DFT results

ωB97X-D3(BJ) run on gaseous EtCp⁻, singlet, anion of: ethylcyclopentadienyl radical finished: minimum C-H bond length = 1.097 Å, longest C–H bond length = 1.108 Å, shortest C–C bond = 1.418 Å, longest C–C bond distance = 1.537 Å
ωB97X-D3(BJ) run on gaseous MeN=CH2, name: N-methylmethanimine finished: minimum C-H bond length = 1.090 Å, longest C–H bond length = 1.099 Å, minimum C-N bond length = 1.259 Å, longest C–N bond length = 1.451 Å
ωB97X-D3(BJ) run on gaseous dmae, name: 2-dimethylaminoethoxyl radical finished: minimum C-H bond length = 1.100 Å, longest C–H bond length = 1.112 Å, minimum C-N bond length = 1.427 Å, longest C–N bond length = 1.451 Å, r(C–C) = 1.595 Å, r(C–O) = 1.345 Å
ωB97X-D3(BJ) run on gaseous CH2C≡CH, name: propargyl radical finished: minimum C-H bond length = 1.065 Å, longest C–H bond length = 1.083 Å, shortest C–C bond = 1.218 Å, longest C–C bond distance = 1.373 Å
ωB97X-D3(BJ) run on gaseous C5Me5, name: pentamethylcyclopentadienyl radical finished: minimum C-H bond length = 1.099 Å, longest C–H bond length = 1.104 Å, shortest C–C bond = 1.370 Å, longest C–C bond distance = 1.504 Å
ωB97X-D3(BJ) run on gaseous i-C3F7OCH3⁺, doublet, cation of: heptafluoroisopropyl methyl ether finished: minimum C-H bond length = 1.095 Å, longest C–H bond length = 1.105 Å, minimum C-O bond length = 1.335 Å, longest C–O bond length = 1.445 Å, minimum C-F bond length = 1.311 Å, longest C–F bond length = 1.325 Å
ωB97X-D3(BJ) run on gaseous NEt2⁻, singlet, anion of: diethylaminyl radical finished: minimum C-H bond length = 1.104 Å, longest C–H bond length = 1.137 Å, r(C–C) = 1.531 Å, r(C–N) = 1.414 Å
ωB97X-D3(BJ) run on gaseous tBuCHO⁺, doublet, cation of: 2,2-dimethylpropanal finished: minimum C-H bond length = 1.099 Å, longest C–H bond length = 1.116 Å, shortest C–C bond = 1.514 Å, longest C–C bond distance = 1.700 Å, r(C–O) = 1.167 Å
ωB97X-D3(BJ) run on gaseous tBuNHNH2, name: tert-butylhydrazine finished: minimum C-H bond length = 1.099 Å, longest C–H bond length = 1.104 Å, shortest C–C bond = 1.530 Å, longest C–C bond distance = 1.537 Å, r(C–N) = 1.478 Å, minimum N-H bond length = 1.012 Å
ωB97X-D3(BJ) run on gaseous Hdmae⁺, doublet, cation of: 2-dimethylaminoethanol finished: minimum C-H bond length = 1.096 Å, longest C–H bond length = 1.106 Å, minimum C-N bond length = 1.442 Å, longest C–N bond length = 1.451 Å, r(C–C) = 1.536 Å, r(C–O) = 1.411 Å
ωB97X-D3(BJ) run on gaseous Me2CO, name: acetone finished: minimum C-H bond length = 1.089 Å, longest C–H bond length = 1.094 Å, r(C–C) = 1.514 Å, r(C–O) = 1.208 Å
ωB97X-D3(BJ) run on gaseous iPr-fmd, name: the neutral radical of the N,N'-diisopropylformamidinato ligand finished: minimum C-H bond length = 1.100 Å, longest C–H bond length = 1.109 Å, shortest C–C bond = 1.528 Å, longest C–C bond distance = 1.534 Å, minimum C-N bond length = 1.314 Å, longest C–N bond length = 1.457 Å